DFT results

Formula	Symmetry	Method	Remark	Top optical phonon [cm⁻¹]
V2MnPd8	No. 12	SevenNet-l3i5 (machine-learned potential)	without LO-TO splitting	211
RuNi4Al5	No. 83	PBEsol	without LO-TO splitting	395
TiVMo2N4	No. 187	PBEsol	without LO-TO splitting	659
BaV2F6	No. 162	SevenNet-l3i5 (machine-learned potential)	not the ground state; without LO-TO splitting	388
VAu	No. 11	r²SCAN	without LO-TO splitting	272
CaPdMnGe2	No. 119	SevenNet-0 (machine-learned potential)	without LO-TO splitting	190
Cu7Al3	C2/m	EAM (force field)	without LO-TO splitting	334
SrLaIn	No. 194	PET-MAD-S 1.6 (machine-learned potential)	without LO-TO splitting	142
HfZrPd4In2	No. 187	PET-MAD-S 1.6 (machine-learned potential)	without LO-TO splitting	204
Sc4Ni2ZnGa	No. 166	PBEsol	without LO-TO splitting	247
Ti2WMoC4	No. 160	PET-OMat-S (machine-learned potential)	without LO-TO splitting	692
WAgCu	No. 107	EAM (force field)	without LO-TO splitting	197